{"formula": "Ba2Pd4Sn3Bi", "sg": "P-4m2", "case": "Cd substituting for Sn (4-fold site), 1 in 9", "xc": "rev-vdW-DF2", "remark": "doubtful: it includes the strain energy of another functional's geometry", "substitutional energy [eV]": 0.2}
{"formula": "rhombohedral ordered W0.5Mo0.5STe", "sg": "No. 160", "case": "N atom occupying a S lattice site (N_S) (next to 3 Mo), 1/8 substitution", "xc": "r2SCAN+rVV10", "remark": "doubtful", "substitutional energy [eV]": 1.9}
{"formula": "cubic Fe2 Mn1 Si1", "sg": "No. 225", "case": "Pd atom occupying a Si lattice site (Pd_Si), 1/8 substitution", "xc": "PET-OMat-S (machine-learned potential)", "substitutional energy [eV]": 3.2}
{"formula": "YAG (YAG)", "case": "Sc atom occupying an Y lattice site (Sc_Y), 1/12 substitution", "xc": "r2SCAN+rVV10", "substitutional energy [eV]": 0.7}